K adatom on free-standing monolayer GaS; HSE06 (remark: not checked against measurements); binding energy of the free neutral atom to the sheet (positive if bound): 1.03 eV
isolated Au adatom on a freestanding 2H-phase MoS₂ monolayer biaxially stretched by 4%; r2SCAN+rVV10 (remark: not checked against measurements); binding energy of the free neutral atom to the sheet (positive if bound): 1.07 eV
an adatom of F on free-standing monolayer 2H-MoTe2; HSE06 (remark: not checked against measurements); binding energy of the free neutral atom to the sheet (positive if bound): 1.92 eV
single Y atom adsorbed on a suspended 2H-WS₂ monolayer; r2SCAN+rVV10 (remark: the same atoms are lower as another defect; not checked against measurements); binding energy of the free neutral atom to the sheet (positive if bound): 2.00 eV
freestanding 1T-SnSe₂ monolayer with one Au adatom; HSE06 (remark: not checked against measurements); binding energy of the free neutral atom to the sheet (positive if bound): 1.88 eV
Pt adatom on free-standing monolayer InSe; r2SCAN+rVV10 (remark: not checked against measurements); binding energy of the free neutral atom to the sheet (positive if bound): 4.29 eV
chromium interstitial embedded in the layer of an unsupported 2H-WSe₂ monolayer; r2SCAN+rVV10 (remark: the same atoms are lower as another defect; not checked against measurements); binding energy of the free neutral atom to the sheet (positive if bound): -0.34 eV
adatom of H on the S face on free-standing monolayer MoSSe (Janus 2H); r2SCAN+rVV10 (remark: not checked against measurements); binding energy of the free neutral atom to the sheet (positive if bound): 0.83 eV
an adatom of Sb on free-standing monolayer h-BN; r2SCAN+rVV10 (remark: not checked against measurements); binding energy of the free neutral atom to the sheet (positive if bound): 0.17 eV
an adatom of Pt on free-standing monolayer 2H-MoSe2; r2SCAN+rVV10 (remark: not checked against measurements); binding energy of the free neutral atom to the sheet (positive if bound): 2.99 eV
an adatom of Hf on free-standing monolayer 1T-SnS2; r2SCAN+rVV10 (remark: depends on the cell's size; the same atoms are lower as another defect; not checked against measurements); binding energy of the free neutral atom to the sheet (positive if bound): 6.79 eV
W adatom at the S surface of suspended single-layer Janus 2H-WSSe; r2SCAN+rVV10 (remark: the same atoms are lower as another defect; not checked against measurements); binding energy of the free neutral atom to the sheet (positive if bound): 2.20 eV
free-standing monolayer phosphorene with an Sb adatom; rev-vdW-DF2 (remark: not checked against measurements); binding energy of the free neutral atom to the sheet (positive if bound): 1.23 eV
freestanding 1T-PtSe₂ monolayer with one Bi adatom; HSE06 (remark: depends on the cell's size; not checked against measurements); binding energy of the free neutral atom to the sheet (positive if bound): 0.69 eV
an adatom of H on free-standing monolayer MoSi2N4; rev-vdW-DF2 (remark: depends on the cell's size; not checked against measurements); binding energy of the free neutral atom to the sheet (positive if bound): 0.82 eV
freestanding buckled arsenene monolayer with one adsorbed Cl atom; HSE06 (remark: not checked against measurements); binding energy of the free neutral atom to the sheet (positive if bound): 1.39 eV
freestanding 1T-ZrS₂ monolayer with one S adatom; rev-vdW-DF2 (remark: not checked against measurements); binding energy of the free neutral atom to the sheet (positive if bound): 2.55 eV
adatom of Bi on free-standing pentagonal monolayer PdSe₂; HSE06 (remark: not checked against measurements); binding energy of the free neutral atom to the sheet (positive if bound): 1.20 eV
H adatom on free-standing monolayer GaSe; rev-vdW-DF2 (remark: the same atoms are lower as another defect; not checked against measurements); binding energy of the free neutral atom to the sheet (positive if bound): 0.61 eV